Simulation summary

r²SCAN gives an O atom (bonded to 2 In and 1 Zn; 2.76 Å from the defect) at an O vacancy (charge +2; the missing O was bonded to 2 In and 1 Ga; nearest metals In at 2.6 Å, In at 2.6 Å, Zn at 2.8 Å, In at 2.9 Å and Ga at 3.1 Å) in melt-quenched amorphous InGaZnO₄ (quench rate 270 K/ps) (remark: not checked against measurements; a learned potential made the glass; without the cell's charged background, about 0.2 eV higher per unit of positive charge; with the core hole its sign may differ) an initial-state O 1s binding-energy shift (relative to its element's mean in the defect-free film) of 0.46 eV and an initial-state O 1s binding-energy shift (relative to the same atom without the defect) of 0.48 eV.